First-principles data

At the r²SCAN level, the (010) surface of orthorhombic SnGe2Se2Te (Cmc2_1, orthorhombic) (9.1 Å thick film) shows a calculated E_gap of 0.9 eV.

According to OFR2, hexagonal Sr2PdCuAs2 (P-6m2, hexagonal) (remark: doubtful) has a DOS within ~0.4 eV of E_F of 0.276 states/eV per atom.

According to rev-vdW-DF2, a thin (100)-oriented layer of CaRuSn (~9 Å thick, indexed on the ordered crystal's axes, outermost Ca replaced by Cd) (remark: doubtful: a label or description may not fit the structure that was computed) has a DOS within ~0.2 eV of E_F of 0.872 states/eV per atom.

At the r²SCAN level, a Be atom occupying a Cd lattice site (Be_{Cd}) in chalcopyrite CdSiP2 (1 out of 8) shows an energy of substitution of 0.1 eV.

At the r2SCAN+SOC level, a Bi atom occupying a Pb lattice site (Bi_{Pb}) in rhombohedral La3PbC (R-3m, rhombohedral) (1 out of 7) (remark: doubtful: it includes the strain energy of another functional's geometry) shows an energy of substitution of -0.2 eV.

According to r²SCAN, the (100) surface of tetragonal MgNi2P2 (I4/mmm, tetragonal) (7.6 Å thick film) has a DOS within ~0.2 eV of E_F of 0.447 states/eV per atom.

According to GGA-PBEsol, the (100) surface of MgLaPt (P4/nmm) (8.4 Å film) has a DOS within ~0.2 eV of E_F of 0.690 states/eV per atom.

According to HSE, Heusler MnCo2Si has a DOS within ~0.4 eV of E_F of 0.285 states/eV per atom, a DOS spin polarization near E_F of 23.07 % and a largest local magnetic moment (spin contribution) of 3.475 μ_B. Measurements on it find an ordered moment of 3.6 μB (L21, for Mn).

According to MACE-MPA-0+D3(BJ) (machine-learned potential), a neutral In-on-Ga antisite (In_{Ga}) (site 4 of 7) in trigonal InGa7TeSe7 (P3m1, trigonal) (48-atom host supercell, chemical potentials taken from the elemental phases) has a formation energy of 0.2 eV.

According to r²SCAN, Li substituting for Cu in CoNiCuAl2 (P3m1) (1 in 6) has a DOS within ~0.4 eV of E_F of 0.569 states/eV per atom.

According to GGA-PBEsol, the (110) surface of B2 FeSi (13.5 Å thick film) has a workfunction of 5.0 eV.

According to r²SCAN, the (10-10) surface of hexagonal RhIn2 (P-62m, hexagonal) (19.2 Å thick film) has an E_surf of 1.0 J/m^2.

At the LAK level, an atomically thin sheet of 1T-VBr2 (layer number N = 1) (remark: not the ground state) shows a total magnetic moment per atom of 1.0 Bohr magnetons per atom.

At the DFT-LDA level, orthorhombic MoSi2 (Pnma, orthorhombic) shows a calculated E_gap of 0.0 eV.

According to r²SCAN, a N atom occupying a C lattice site (N_{C}) (site 6 of 6) in triclinic ordered Ge1.5Si2.5C3 (P1, triclinic) (1 out of 12) (remark: doubtful) has an energy of substitution of 0.0 eV.

At the r2SCAN+SOC level, the (010) surface of Ti2TaAl3 (Cmmm) (5.9 Å film) shows a workfunction of 4.1 eV.